DFT results

Compound & Space group & Case & Method & Remark & Result \\
\hline
GaNbO4 & I-4 & +2% uniaxial strain along [110] & WC & - & energy relative to the unstrained cell 0.448 meV/atom; uniaxial stress, positive in tension 0.301 GPa \\
ordered Sc$_{0.25}$Al$_{0.75}$N & R3m, rhombohedral & (0001) in-plane biaxial strain of +1.5% & vdW-DF & - & energy relative to the unstrained cell 6.158 meV/atom; mean in-plane stress, positive in tension 5.391 GPa \\
SrAl$_{2}$C$_{2}$ & P$\bar{3}$m1, trigonal & biaxially strained by +1% in the (0001) plane, cell otherwise fixed & GGA-PBEsol & - & energy relative to the unstrained cell 2.537 meV/atom; mean in-plane stress, positive in tension 3.049 GPa \\
alpha-elemental tin & - & (001) in-plane biaxial strain of +1.5% & PET-MAD-S 1.6 (machine-learned potential) & - & energy relative to the unstrained cell 2.399 meV/atom; mean in-plane stress, positive in tension 0.762 GPa \\
zinc(II) selenide (ZnSe) & R3m, rhombohedral & biaxially strained by +2% in the (0001) plane, cell otherwise fixed & Stillinger-Weber (force field) & - & energy relative to the unstrained cell 8.493 meV/atom; mean in-plane stress, positive in tension 2.985 GPa \\
carborundum (SiC) & Imm2, orthorhombic & biaxially strained by +3% in the (001) plane, cell otherwise fixed & PET-OMat-S+D3(BJ) (machine-learned potential) & - & energy relative to the unstrained cell 32.97 meV/atom; mean in-plane stress, positive in tension 13.86 GPa \\
InAl2P3 & I-4m2 & +1% uniaxial strain along [001] & GFN1-xTB (tight binding) & - & energy relative to the unstrained cell 0.385 meV/atom; uniaxial stress, positive in tension 0.540 GPa \\
CsRbK$_{2}$Cd$_{4}$As$_{4}$ & C2/m, monoclinic & +2.4% [001] uniaxial strain & GGA-PBEsol & - & energy relative to the unstrained cell 2.677 meV/atom; uniaxial stress, positive in tension 1.356 GPa \\
Mo2CrS2Se4 & P3m1 & -2% biaxial strain in the (0001) plane & r2SCAN+rVV10 & not the ground state; doubtful & energy relative to the unstrained cell 11.36 meV/atom; mean in-plane stress, positive in tension -4.806 GPa \\
LuSc$_{3}$S$_{4}$F$_{4}$ & I4mm, tetragonal & (110) in-plane biaxial strain of +1.5% & SevenNet-0+D3(BJ) (machine-learned potential) & - & energy relative to the unstrained cell 3.158 meV/atom; mean in-plane stress, positive in tension 2.330 GPa \\
rock-salt titanium monocarbide & - & +0.5% [110] uniaxial strain & PET-OMat-S (machine-learned potential) & - & energy relative to the unstrained cell 0.295 meV/atom; uniaxial stress, positive in tension 1.863 GPa \\
K2NaH2F & Cm & +2.4% biaxial strain in the (001) plane & GGA-PBEsol & - & energy relative to the unstrained cell 2.873 meV/atom; mean in-plane stress, positive in tension 1.005 GPa \\